compound & system & functional & remark & activation energy of the defect's diffusivity (charge +1, 100 to 400 °C) [eV] & log10 of the diffusivity's Arrhenius prefactor in cm²/s (charge +1, 100 to 400 °C) \\
\hline
interstitial H in amorphous Sn-Zn oxide (Sn:Zn = 1:2) & 154-atom sample no. 6 & HSE06 (relaxed in HSE06) + transition-state theory with r2SCAN prefactors & a learned potential made the glass; the activation energy is too high, to judge by measurements on In-Ga-Zn oxides; the highest saddle's energy is only estimated & 1.17 & -1.0 \\